Q: What does r2SCAN on HSE06 geometries give for the carbon-vacancy pair (C$_{O}$–Vac$_{O}$) in monoclinic ZrO$_2$ (No. 14) (charge -1, spin 1/2, on the O site with 4 Zr at a mean 2.21 Å and the O site with 3 Zr at a mean 2.09 Å, about C1 symmetry, nucleus: Zr with 5 O at 2.07 to 2.32 Å and 1 C at 2.10 Å, 3.47 Å from the atom with the most spin) (remark: hardly checked against measurements for such a metal; the orbital term is left out, and may be large; the isotropic part lacks core polarization; in a test radical the isotropic part was over 25% off the all-electron value)?
A: The b(⁹¹Zr) (axial hf coupling, A∥ = a + 2b) is -7.00 MHz.